r2SCAN meta-GGA gives Pd diffusing interstitially in Nb2N (space group P-31m, No. 162) a net Bader charge of the Pd atom in the transition state of -0.96 e, a m_Pd at the TS of 0 μ_B, a saddle-point relaxation volume of 17.0 Å^3, a shortest Pd-Nb interatomic distance at the saddle point of 2.27 Å and a shortest Pd-N interatomic distance at the saddle point of 2.74 Å.
r2SCAN meta-GGA gives an extra Pd atom in hydrogenated amorphous silicon carbonitride (SiCN:H) with 39% H (charge +1, mean over cells' lowest sites) (remark: the glass is a bond-switching model) a Bader partial charge of palladium of -0.03 e and a total spin magnetic moment of 1 μ_B.
r2SCAN meta-GGA predicts that vacancy-mediated migration of Pd in ZrSi2 (space group Cmcm, No. 63) (Si-site substitution with a V_Si partner, c < a < b setting) has a net Bader charge of the Pd atom in the transition state of -0.71 e, a m_Pd at the TS of 0 μ_B, a saddle-point relaxation volume of 0.5 Å^3, a shortest Pd-Si interatomic distance at the saddle point of 2.49 Å and a shortest Pd-Zr interatomic distance at the saddle point of 2.73 Å.
r2SCAN meta-GGA predicts that Pd on Ru's site in amorphous Ru46W28N26 (mean over sites) (remark: a learned potential made the glass) has a Bader partial charge of palladium of -0.24 e, a volume of the Bader basin of Pd of 14.7 Å^3, a local moment on the Pd atom of 0 μ_B and a NN distance around Pd of 2.15 Å.